Computed values

Within r2SCAN+U, elpasolite ULiCs$_{2}$Cl$_{6}$ is found to have a hull distance of 0.0 meV/atom and a ρ of 3.93 g/cm^3.
Ni$_{2}$SrTeO$_{6}$ [R3] was studied in r2SCAN+U, where its splitting between the top valence band and the next same-spin band equals 0.00 eV.
Within r2SCAN+rVV10, C$_{16}$H$_{12}$F$_{4}$N$_{2}$O$_{3}$S [P$\bar{1}$] is found to have a calculated E$_{gap}$ of 2.78 eV.
CuSrTeF [P4/nmm] was studied in r²SCAN, where its basal-plane hole effective mass equals 0.50 mₑ.